Crystal; Functional; Remark; Niobium-chlorine distance in the activated complex (bond being broken) [Å]; d(Cl–Si) at the transition state for the incipient bond [Å]; net Bader charge of the adsorbate at the transition state [e]; Change in forward activation energy on including zero-point energy [eV]
the reaction NbCl5* + Si* → NbCl4* + SiCl* on Si-terminated NbSi2(10-12); rev-vdW-DF2; the saddle has no imaginary mode on a rigid slab; 2.63; 2.56; -1.35; 0.00